First-principles data

In4AsSb3 (Amm2), on the lattice of Ga4AsSb3 by DFT (PBEsol) (remark: doubtful) -> density of states within about 0.2 eV of the Fermi energy 0.026 states/eV per atom
CoBr2, sheet by optB88-vdW -> workfunction 5.94 eV